Computed values

La2AgP2O (No. 12), (110)-oriented surface, 4.0 Å thick by HSE06 hybrid DFT -> surface energy γ 0.76 J m⁻²
Mo2Ga2C (No. 194) by HISS -> near-Fermi-level density of states (DOS, window half-width ≈ 0.4 eV) 0.298 states/eV per atom
D022 niobium trialuminide (No. 139), Sc_Nb, x_Sc = 11.1% by TM -> near-Fermi-level density of states (DOS, window half-width ≈ 0.4 eV) 0.227 states/eV per atom
TaNiGa (No. 107), (100)-oriented surface, 11.4 Å thick by r2SCAN-L -> vacuum work function 4.13 eV
TiWCr2N2 (No. 99), (110)-oriented surface, 6.2 Å thick by HSE12+SOC (remark: doubtful: it includes the strain energy of another functional's geometry) -> surface energy γ 2.38 J m⁻²
Nb4Mo, (110)-oriented film, ~10 Å thick ({310} of the parent cubic lattice) by r2SCAN meta-GGA -> near-Fermi-level density of states (DOS, window half-width ≈ 0.2 eV) 0.986 states/eV per atom
disilicon carbide (No. 119) by DFT-LDA -> near-Fermi-level density of states (DOS, window half-width ≈ 0.4 eV) 0.140 states/eV per atom
Nb2Mn3Al (P63/mmc) by r2SCAN meta-GGA -> formation energy -0.12 eV per atom
RbKCuAs (No. 11) by HSE06 hybrid DFT -> calculated largest eigenvalue gap in the neighborhood of the Fermi level 1.736 eV, calculated gap between the highest occupied and lowest unoccupied levels 1.736 eV
In5Se (No. 8) by DFT (PBEsol) -> near-Fermi-level density of states (DOS, window half-width ≈ 0.2 eV) 0.392 states/eV per atom
Al3BP2As2 (No. 25) by HSE06 hybrid DFT -> calculated largest eigenvalue gap in the neighborhood of the Fermi level 1.418 eV, calculated gap between the highest occupied and lowest unoccupied levels 1.418 eV
CaYS2, (110)-oriented film, slab thickness ca. 11 Å, Miller indices {100} in the underlying cubic lattice, Ba substitution at the outermost Ca positions by r2SCAN meta-GGA (remark: doubtful) -> vacuum work function 2.29 eV
bismuth orthophosphate (No. 63), (100)-oriented surface, 10.5 Å thick by PBEsol+D3(BJ) -> CBM depth below vacuum 4.10 eV
Co5Ni (P-62m), (10-10) surface, 3.7 Å film by r2SCAN meta-GGA -> near-Fermi-level density of states (DOS, window half-width ≈ 0.2 eV) 0.972 states/eV per atom, spin polarization around the Fermi energy -74.24 %, largest local spin magnetic moment μ_spin 2.153 μB
Fe3As (No. 221) by WC -> near-Fermi-level density of states (DOS, window half-width ≈ 0.2 eV) 1.453 states/eV per atom, average band velocity magnitude at EF 2.070 10⁵ m/s, spin polarization around the Fermi energy -25.96 %, largest local spin magnetic moment μ_spin 2.112 μB
HfPtNiZn (I-4m2), (100) surface, 7.9 Å film by HSEsol -> calculated band-gap energy 0.00 eV
BaZn2Bi2 (No. 164), (10-11)-oriented surface, 7.2 Å thick by optPBE-vdW -> CBM depth below vacuum 3.68 eV
CrMn3Te8 (No. 166), 2D sheet, 1 ML by rVV10 -> net magnetization 0.92 μB/atom
AgCuAl3 (P-3m1), Pd substituting for Ag, 1 in 8 by r2SCAN meta-GGA -> substitution energy E_sub -2.36 eV
HfPd2P2 (No. 164) by DFT (PBEsol) -> near-Fermi-level density of states (DOS, window half-width ≈ 0.2 eV) 0.618 states/eV per atom
IrCo (No. 187), (11-20)-oriented surface, 5.3 Å thick by DFT (PBEsol) -> surface energy γ 3.19 J m⁻²
ScAl2N3 (P3m1) by DSH -> calculated largest eigenvalue gap in the neighborhood of the Fermi level 5.040 eV, calculated gap between the highest occupied and lowest unoccupied levels 5.040 eV
LaPdCuSn2 (P21/m), (010) surface, 6.7 Å film by PET-OMat-S (machine-learned potential) -> surface energy γ 0.90 J m⁻²
MgScHf (P4/nmm), (100) surface, 11.1 Å film by r2SCAN meta-GGA -> surface energy γ 1.42 J m⁻²